1. Al11InP2Sb10 (Amm2): HSE06 hybrid DFT (remark: doubtful: it includes the strain energy of another functional's geometry) energy of mixing ΔE_mix (reference states: In6PSb5 and Al6PSb5, both in space group Pmm2) -0.317 meV/atom